DFT results

compound & symmetry & method & remark & calculated band gap [eV] \\
\hline
tetragonal magnesium zinc sulfide MgZnS$_{2}$ & No. 115 & HSE06 hybrid DFT & - & 3.8 \\
Na3CaPu2S6 & C2/m & r2SCAN meta-GGA & - & 0.0 \\
AsS2 & P21 & GW (G₀W₀@r²SCAN) & - & 2.4 \\
tetragonal barium platinum tin antimonide Ba$_{2}$Pt$_{4}$SnSb$_{3}$ & No. 115 & r2SCAN meta-GGA & - & 0.0 \\
monoclinic titanium molybdenum fluoride TiMoF$_{6}$ & No. 12 & HSE06 hybrid DFT & - & 3.1 \\
C2H4BrN3 & P21/c & HSE06 hybrid DFT & - & 5.3 \\
MgNiPdO4 & Imma & r²SCAN+U & - & 0.3 \\
monoclinic potassium plutonium vanadium sulfide K$_{2}$Pu$_{2}$VS$_{6}$ & No. 12 & HSE06 hybrid DFT & - & 0.4 \\
orthorhombic radium plutonium selenide Ra$_{3}$PuSe$_{7}$ & No. 44 & HSE06 hybrid DFT & - & 1.3 \\
monoclinic Ba$_{3}$PtZn$_{3}$ intermetallic & No. 12 & r2SCAN meta-GGA & - & 0.0 \\
tetragonal manganese nickel gold nitride Mn$_{2}$NiAuN & No. 123 & r2SCAN meta-GGA & - & 0.0 \\
monoclinic rubidium praseodymium promethium oxide Rb$_{3}$Pr$_{2}$PmO$_{6}$ & No. 12 & HSE06 hybrid DFT & 4f levels left out & 4.8 \\